r²SCAN run on TbAlB4 (Cmmm) (remark: 4f moments left out) finished: net moment = 0.0 μB/atom
r²SCAN+rVV10 run on GeIr2S3 (P21) finished: net moment = 0.0 μB/atom
r²SCAN+U run on CuBe4CoO6 (R3m) finished: net moment = 0.0 μB/atom
r²SCAN run on Bi4AsO4Te (Cmmm) finished: net moment = 0.0 μB/atom
PBEsol run on CaAl2SiS6 (Cmce) finished: net moment = 0.0 μB/atom
r²SCAN run on RuRhAl5Si (P-6m2) finished: net moment = 0.0 μB/atom
HSE06 run on perovskite CaNbO3 finished: net moment = 0.0 μB/atom
r²SCAN run on BeCo2S4 (Fd-3m) finished: net moment = 0.0 μB/atom